DFT results

intermetallic Zn7GaAl4 [P-3m1] / DFT (r2SCAN) / colour CIELAB (L*): 93 / colour CIELAB (a*): 1 / colour CIELAB (b*): -2 / colour CIELAB (C*): 2